Q: What does r²SCAN give for Rh2FeGe in I4/mmm?
A: The formation energy from the elements is -0.4 eV per atom.

Task: estimate the r²SCAN result for Ba2AlSbO6 in Fm-3m.
Answer: density ρ 6.81 g/cm^3, formation energy with respect to competing phases 14 meV/atom and crystal binding energy relative to isolated atoms 5.43 eV per atom

Q: What does r²SCAN give for MgPd3H in Pm-3m?
A: The formation energy from the elements is -0.5 eV per atom.

Q: What does DD-r2SCANH with spin-orbit coupling give for RbLiO in Pnma?
A: The excess of the smallest direct bandgap over the fundamental bandgap at the DD-r2SCANH level is 0.06 eV.